DFT results

With PBE, we obtain for the (111) surface of cubic BaF2 (space group Fm-3m) (10.8 Å film) a surface energy of 0.3 J/m2. Measurements on it find a surface energy of 0.28 J/m² (single crystal, (111) face, low temperature, cleavage). Calculations on the (1 1 0) face of B1 lithium chloride (9.0 Å film) with PBE (remark: doubtful: it includes the strain energy of another functional's geometry) yield a surface energy of 0.3 J/m2. With PBE, we obtain for the (11-20) face of BiAuSr (space group No. 194) (4.9 Å film) a surface energy of 0.5 J/m2. Calculations on the (0001) surface of ScInO3 (space group R-3) (19.4 Å film) with PBE yield a surface energy of 1.1 J/m2. With WC, we obtain for the (010) surface of ZnSnAsP (space group Cc) (12.2 Å film) (remark: doubtful: it includes the strain energy of another functional's geometry) a surface energy of 0.7 J/m2. Calculations on the (10-10) face of CrTiS2 (space group No. 164) (5.9 Å film) with PET-OMat-S (machine-learned potential) yield a surface energy of 0.6 J/m2. With PBEsol, we obtain for the (0 0 1) face of CrB-type PbBa (14.4 Å film) a surface energy of 0.5 J/m2. With MACE-MPA-0 (machine-learned potential), we obtain for the (1 0 1) face of L10 FeNi (4.1 Å film) a surface energy of 1.9 J/m2. With PBE, we obtain for the (1 1 0) face of zircon-type hafnium silicate (9.4 Å film) a surface energy of 1.2 J/m2. With PBE, we obtain for the (010) surface of HfZr2CN2 (space group Immm) (4.6 Å film) a surface energy of 1.6 J/m2. Calculations on the (0 1 0) face of orthorhombic nickel germanide (space group No. 62) (7.0 Å film) with PBE yield a surface energy of 1.4 J/m2. With WC, we obtain for the (010) surface of Li2CuO2 (space group Immm) (7.4 Å film) (remark: doubtful: it includes the strain energy of another functional's geometry) a surface energy of 0.5 J/m2. With BLYP, we obtain for the (010) surface of demicheleite-(I) (BiSI) (space group Pnma) (4.2 Å film) (remark: doubtful: it includes the strain energy of another functional's geometry) a surface energy of 0.1 J/m2. With r2SCAN, we obtain for the (0 1 0) face of HfTiCrN3 (space group No. 44) (6.5 Å film) a surface energy of 1.4 J/m2. Calculations on the (0 0 1) face of NbTa2C3 (space group No. 139) (13.3 Å film) with PBE (remark: doubtful: it includes the strain energy of another functional's geometry) yield a surface energy of 1.4 J/m2. Calculations on the (0001) face of alpha-quartz silica (space group No. 154) (9.2 Å film) with PBEsol+D3(BJ) (remark: doubtful: it includes the strain energy of another functional's geometry) yield a surface energy of 2.4 J/m2. When SiO2 (quartz, P3121) is measured, the mean surface energy is 0.78 J/m² (powder). Calculations on the (11-20) face of sodium niobate (space group No. 161) (8.2 Å film) with PBEsol yield a surface energy of 1.0 J/m2. With PBEsol, we obtain for the (0 0 1) face of TiLaGe2 (space group No. 63) (10.4 Å film) a surface energy of 1.4 J/m2. With MACE-MPA-0 (machine-learned potential), we obtain for the (0 0 1) face of C49 hafnium disilicide (space group No. 63) (7.3 Å film) a surface energy of 1.8 J/m2. With PBEsol, we obtain for the (1 1 0) face of CuCoAl2 (space group No. 123) (6.0 Å film) a surface energy of 1.8 J/m2. With PET-OMAD-S+D3(BJ) (machine-learned potential), we obtain for the (0001) surface of Rh2O3 (space group R-3c) (9.2 Å film) a surface energy of 1.9 J/m2. Calculations on the (11-20) face of GaIn2P2As (space group No. 156) (6.2 Å film) with SevenNet-0 (machine-learned potential) yield a surface energy of 0.5 J/m2. With LDA, we obtain for the (1 1 0) face of rock-salt hafnium carbide (space group No. 225) (8.1 Å film) a surface energy of 4.1 J/m2. In the lab, HfC (phase not stated) shows a mean surface energy of 2.13 J/m² (1723 K, multiphase equilibrium). With PET-OMat-S (machine-learned potential), we obtain for the (11-20) face of MoTaN2 (space group No. 194) (4.4 Å film) a surface energy of 2.4 J/m2. Calculations on the (010) surface of IrIn2 (space group Fddd) (7.5 Å film) with PBEsol (remark: doubtful: it includes the strain energy of another functional's geometry) yield a surface energy of 1.3 J/m2. With PBE+D3, we obtain for the (0 1 0) face of AlGaInAs3 (space group No. 8) (6.2 Å film) (remark: doubtful: it includes the strain energy of another functional's geometry) a surface energy of 0.8 J/m2. With PET-OMAD-S (machine-learned potential), we obtain for the (1 0 0) face of tetragonal tin monophosphide (11.5 Å film) a surface energy of 0.7 J/m2. Calculations on the (1 1 0) face of ZnCdTe2 (space group No. 122) (4.4 Å film) with PBE yield a surface energy of 0.2 J/m2. Calculations on the (1 1 0) face of GaScAlN3 (space group No. 107) (4.3 Å film) with PET-OMat-S (machine-learned potential) yield a surface energy of 0.9 J/m2. With PBEsol, we obtain for the (11-20) face of ZnMnTe2 (space group No. 160) (6.5 Å film) (remark: not the ground state) a surface energy of 0.4 J/m2. With LDA, we obtain for the (0 0 1) face of ReSTe (space group No. 216) (10.0 Å film) (remark: doubtful: it includes the strain energy of another functional's geometry) a surface energy of 0.8 J/m2. Calculations on the (1 1 0) face of rock-salt aluminum nitride (7.2 Å film) with PBEsol yield a surface energy of 3.5 J/m2.